Q: What does PBE give for SnGe7 (Pmm2) (+0.8% biaxial strain in the (001) plane)?
A: The largest Sn–ligand distance in the first coordination shell is 2.811 Å and the perpendicular strain ε_⊥ along the (001) normal is -0.386 %.

Task: estimate the r2SCAN result for CoIn2Li4Zn (R3m) (biaxially strained by +0.8% in the (10-10) plane).
Answer: density of states N(E) averaged over approximately E_F ± 0.2 eV 0.433 states/eV per atom

Task: estimate the PBEsol result for Ta2N (P-3m1) (-2.4% uniaxial strain along [0001]).
Answer: ⟨ε_⊥⟩ 0.926 %

Q: What does PBE+D3(BJ) give for GeSSe (P3m1)?
A: The density of states N(E) averaged over approximately E_F ± 0.2 eV is 0.213 states/eV per atom.

Task: estimate the PBEsol result for C3NZr4 (Pm-3m) (same cell size and shape as Ti4C3N).
Answer: density of states N(E) averaged over approximately E_F ± 0.2 eV 0.166 states/eV per atom, modulus of rigidity (Hill average) 289.3 GPa, isotropic Young's modulus in the Voigt–Reuss–Hill (VRH) scheme 748.6 GPa, C11 1312 GPa, C12 252.1 GPa and C44 188.2 GPa

Q: What does PET-OMAD-S+D3(BJ) (machine-learned potential) give for ordered InSe0.5S0.5 (P-6m2)?
A: The heat of formation is -0.5 eV per atom.

Task: estimate the r2SCAN result for gamma-nickel.
Answer: magnetization M 0.7 Bohr magnetons per atom
As measured, it has a saturation moment per atom of 0.61 μB (fcc, 298 K).

Q: What does PBE give for Nb3AlN4 (Pm-3m)?
A: The mean atomic volume is 10 A^3/atom.

Q: What does PBEsol give for InO3Sc (R-3)?
A: The lowest ω_opt(Γ) (< 0 if imaginary) is 139.2 1/cm, the average ε_∞ is 4.739, the directionally averaged long-wavelength refractive index is 2.177 and the birefringence Δn (n_e − n_o) is -0.066.

Q: What does PET-OMat-S (machine-learned potential) give for Al6CoNiRu (P-3m1) (P-3m1 configuration, 0% heteroatomic pairs)?
A: The heat of formation is -0.3 eV per atom.

Task: estimate the PBEsol result for PdNi3Ge2Si2 (Pm) (-1.5% biaxial strain in the (001) plane, other dimensions held).
Answer: density of states N(E) averaged over approximately E_F ± 0.2 eV 0.275 states/eV per atom, strain energy per atom 7.917 meV per atom and mean in-plane stress (negative in compression) -6.366 GPa

Task: estimate the rSCAN result for O6PbSr2Ti (P4/mmm) (remark: doubtful: it includes the strain energy of another functional's geometry).
Answer: heat of formation -2.6 eV per atom

Q: What does PBE give for AlCTaTi (R3m) ([11-20] axis strained uniaxially by +1.5%)?
A: The density of states N(E) averaged over approximately E_F ± 0.2 eV is 0.345 states/eV per atom, the average v_F is 3.541 10⁵ m/s, the strain energy per atom is 2.796 meV per atom and the applied uniaxial stress (σ > 0 for tension) is 3.937 GPa.

Task: estimate the PBE+U result for Fe2O6PbTi (R3) (biaxially strained by +1% in the (0001) plane).
Answer: magnetization M 0.0 Bohr magnetons per atom

Task: estimate the SCAN result for ZrWO5 (I4mm) (remark: doubtful).
Answer: hole conductivity effective mass (directional harmonic mean) 1.581 m_0

Task: estimate the PBEsol result for LiFeP (P4/nmm) (-3% uniaxial strain along [001]).
Answer: mean atomic volume 13 A^3/atom

Task: estimate the PBEsol result for CrCuSeTe (P3m1).
Answer: lattice parameter a 3.879 Å, cell length c 5.737 Å, ρ 7.154 g/cc, mean nearest-neighbour (NN) spacing 2.631 Å, shortest Te nearest-neighbour distance 2.704 Å and largest Te–ligand distance in the first coordination shell 2.706 Å

Task: estimate the r2SCAN result for ordered In0.75Ga0.25Te0.5Se0.5 (F222).
Answer: mean atomic volume 30 A^3/atom

Task: estimate the PET-OMat-S (machine-learned potential) result for copper germanide (Cu3Ge) (P-6m2) (biaxially strained by -1.5% in the (0001) plane).
Answer: strain energy per atom 2.506 meV per atom and mean in-plane stress (negative in compression) -2.000 GPa

Q: What does WC give for Pb2STe (C2/m) (+3% uniaxial strain along [001], other dimensions held)?
A: The calculated bandgap energy is 0.4 eV.

Task: estimate the LDA result for HfZr4CN4 (R-3m) (+3% uniaxial strain along [0001]).
Answer: lattice parameter a 3.185 Å, cell length c 40.53 Å, ρ 8.552 g/cc, mean nearest-neighbour (NN) spacing 2.266 Å, shortest Hf nearest-neighbour distance 2.242 Å and largest Hf–ligand distance in the first coordination shell 2.242 Å

Task: estimate the PET-OMAD-S (machine-learned potential) result for RbRu4O8 (I4/m) (+3.6% biaxial strain in the (001) plane).
Answer: strain energy per atom 19.95 meV per atom and mean in-plane stress (negative in compression) 6.960 GPa

Q: What does PBE give for AlBe2ClN2 (P-6m2) (remark: doubtful)?
A: The hole conductivity effective mass (directional harmonic mean) is 0.735 m_0.

Q: What does PBEsol give for Be3Na2S4 (P-6m2) (biaxially strained by -1.2% in the (0001) plane) (remark: without LO-TO splitting)?
A: The highest optical phonon frequency at Γ is 755 1/cm.